GaAsAl4N2P4 in Cm by GGA-PBEsol (remark: doubtful) => static dielectric constant κ 14
NbMnSr2O6 in I4/m by r²SCAN (remark: doubtful: the gap is so narrow that the bands may be crossed or inverted) => theoretical band gap Eg 0.1 eV
CdMgGe2P3As in P1 by MACE-MPA-0 (machine-learned potential) (remark: without LO-TO splitting) => highest phonon wavenumber at q = 0 (without LO–TO splitting) 341 cm^-1
Ni3CoGeSi3 in R3, -1.5% biaxial strain in the (0001) plane by r²SCAN => cell parameter a 6.243 Å, lattice constant c 7.899 Å, density 7.322 g/cm3, mean nearest-neighbour (NN) spacing 2.334 Å, shortest center-to-vertex distance in the Ni coordination polyhedron 2.321 Å, longest Ni–neighbour distance in the first coordination sphere 2.810 Å
BWO in Aea2, -2% biaxial strain in the (100) plane by GGA-PBEsol => harmonic average of the effective mass of holes over crystal directions 4.969 mₑ, strain energy 4.636 meV/atom, mean in-plane normal stress in the tension-positive convention -2.795 GPa
Ta8AlP3 in P422 by SevenNet-l3i5 (machine-learned potential) => bulk modulus B0 214 GPa
HgZn3S4 in P3m1, -2% biaxial strain in the (0001) plane by r²SCAN (remark: doubtful) => mean electronic dielectric constant ε∞ 6.187, directionally averaged long-wavelength refractive index 2.487
TlLi2AsI6 in R-3 by GGA-PBEsol => C13 7.28 GPa, C33 15.61 GPa, C44 7.40 GPa, isotropic Poisson ratio (VRH) 0.245, longitudinal sound velocity vl (polycrystalline) 2.211 km/s, polycrystalline transverse sound velocity 1.284 km/s
CuBaSO in Pmmm, +0.75% uniaxial strain along [001] by HSE06 => V/N 20 Å³ per atom
ZnCu2GeTe4 in Ama2 by LDA (remark: doubtful: it includes the strain energy of another functional's geometry) => ΔHf -0.1 eV atom⁻¹
Nb5Ni in Cmmm, -2% uniaxial strain along [001] by MACE-MPA-0 (machine-learned potential) => strain energy 3.308 meV/atom, uniaxial stress (tension positive) -3.104 GPa
SrPb2 in P21/m by GGA-PBEsol => density 8.184 g/cm3, mean nearest-neighbour (NN) spacing 3.163 Å, cell parameter a 5.124 Å, lattice parameter b 4.790 Å, lattice constant c 8.302 Å, ∠(a, c) of the conventional cell 90.01 °
PtRh3Ca2 in R-3m, at 7.5 GPa by r²SCAN-L => V/N 17 Å³ per atom
V4GaS8 in F-43m, -1.5% biaxial strain in the (001) plane by r²SCAN => density 4.007 g/cm3, mean nearest-neighbour (NN) spacing 2.259 Å, shortest center-to-vertex distance in the Ga coordination polyhedron 2.262 Å, longest Ga–neighbour distance in the first coordination sphere 2.262 Å, out-of-plane strain ε⊥ for the (001) orientation 1.223 %
Sc2Pb3O6 in I4/mmm by WC => harmonic average of the effective mass of holes over crystal directions 0.818 mₑ
CrMoSb4 in Cm by GGA-PBEsol => V/N 21 Å³ per atom